DFT results

The reaction HfCp(NMe2)3 → Hf(C5H5)(NMe2)2* + NMe2* (HfCp(NMe2)3 = (cyclopentadienyl)tris(dimethylamido)hafnium) at a full inhibitor layer of trichloro(propyl)silane (bound by Si(nPr)Cl3 → SiC3H7Cl2* + Cl*; 2.0 per nm²) on pristine Cu(111) (1.48 nm² cell) was studied in r2SCAN+rVV10 (remark: an unconfirmed saddle; the inhibitors move aside, over an unknown barrier), where its Bader charge of the reacting Cu atom at the transition state equals 0.24 e, its Bader charge of the reacting Hf atom at the transition state equals 2.31 e and its Bader charge of the reacting N atom at the transition state equals -1.10 e.